Calculated properties

1. YAg3PdO4 (Pnma): r2SCAN volume per atom 14.9 A^3/atom